Simulation summary

With LAK on r2SCAN geometries, we obtain for an O atom (bonded to 3 In and 2 Zn; to 2 In and 2 Zn without the defect; 3.72 Å from the defect) at an O vacancy with one H 3.4 Å away (charge -1; as H on metal; the missing O was bonded to 3 In and 1 Zn; the metals nearest to the vacant site are In at 1.7 Å, Zn at 2.0 Å, Zn at 2.2 Å, Zn at 2.7 Å and Zn at 3.0 Å) in a-InZnO (In:Zn = 1:3) (remark: such values missed their lab check; a learned potential made the glass; it may ionize in a larger cell; metals trap two of the electrons, and in HSE06 such forms are almost never as stable as charge +1) a quadrupole coupling C_Q of ¹⁷O of -1.36 MHz. Calculations on an O vacancy near the interface of Al2O3 on GaN(0001) (4.8 Å into the amorphous Al2O3 from interface 1, the Ga face, (0001), of GaN against Al2O3) with HISS (remark: one site in one model; one charge is only metastable; includes a wider rearrangement of the stack; the defect moves or rebonds away from this site; a lower structure may be missing; the same calculation in HSE06 missed its lab check) yield a transition level above valence band of GaN (+2/+1) of 5.00 eV. With r²SCAN, we obtain for F on O's site in a stack of monoclinic HfO2(010) between TiN(001) electrodes with 3.7 more O per nm² (4.7 Å from the electrode's outer plane at interface 1, in the monoclinic HfO2, at a site bonded to 3 Hf, 9.4×10¹³ per cm²) (remark: one site in one model) a number of Bader electrons that the electrode gains from the defect of 0.68, a Bader charge of the F atom of -0.79 e and a length of the F atom's shortest bond, to Hf of 2.090 Å. Calculations on interstitial H near the interface of monoclinic ZrO2(001) on amorphous SiO2 (6.8 Å into the amorphous SiO2 from interface 2, bonded to 1 O at charge +1, bonded to 1 Si at charge -1) with HISS (remark: one site in one model; shallow levels aren't counted; its depth differs with its charge) yield a stable charge with the Fermi level at the VBM of monoclinic ZrO2 of 1 e and a stable charge with the Fermi level at the CBM of monoclinic ZrO2 of -1 e.